First-principles data

orthorhombic ZnCd3SSe2Te [No. 38] by SCAN (remark: doubtful: it includes the strain energy of another functional's geometry) => energy of mixing from Cd4SSe2Te and Zn4SSe2Te in the Amm2 structure 45.88 meV/atom
monoclinic Zn3CdSSe2Te [No. 6] by SCAN (remark: doubtful: it includes the strain energy of another functional's geometry) => energy of mixing from Cd4SSe2Te and Zn4SSe2Te in the Amm2 structure 20.31 meV/atom
Zn2Cd2SSe2Te [Amm2] by SCAN (remark: doubtful: it includes the strain energy of another functional's geometry) => energy of mixing from Cd4SSe2Te and Zn4SSe2Te in the Amm2 structure 17.03 meV/atom